Calculated properties

Crystal; Space group; Theory; Result
In2La6Sc; C2/m, no. 12; r²SCAN; ρλ figure of merit along the worst transport axis 52.9 ×10⁻¹⁶ Ω m²
IrNi5Rh4; C2/m, no. 12; r²SCAN; "ρλ figure of merit along the worst transport axis 10.7 ×10⁻¹⁶ Ω m²; degree of transport spin polarisation -13 %"
BaPtSiSn2; I4mm, no. 107; r²SCAN; ρλ figure of merit along the worst transport axis 22.8 ×10⁻¹⁶ Ω m²
C2NU4; R-3m, no. 166; r²SCAN; ρλ figure of merit along the worst transport axis 21.0 ×10⁻¹⁶ Ω m²
CTiW; P2_1/c, no. 14; r²SCAN; ρλ figure of merit along the worst transport axis 25.8 ×10⁻¹⁶ Ω m²
CSScZr; P-6m2, no. 187; r²SCAN; ρλ figure of merit along the worst transport axis 79.8 ×10⁻¹⁶ Ω m²
Ag4Nd3Sn4; Immm, no. 71; r²SCAN; ρλ figure of merit along the worst transport axis 68.1 ×10⁻¹⁶ Ω m²
GaNbPd6; P4/mmm, no. 123; r²SCAN; ρλ figure of merit along the worst transport axis 39.9 ×10⁻¹⁶ Ω m²
Au4Zn3Zr; R-3m, no. 166; r²SCAN; ρλ figure of merit along the worst transport axis 12.8 ×10⁻¹⁶ Ω m²
Ni2Rh5Ru; I4/mmm, no. 139; r²SCAN; "ρλ figure of merit along the worst transport axis 5.86 ×10⁻¹⁶ Ω m²; degree of transport spin polarisation -8 %"
Ag3TeSe2; P21/m; r2SCAN+rVV10; ρλ figure of merit along the worst transport axis 104 ×10⁻¹⁶ Ω m²
Mg5Au6Al; Immm; r²SCAN; ρλ figure of merit along the worst transport axis 12.1 ×10⁻¹⁶ Ω m²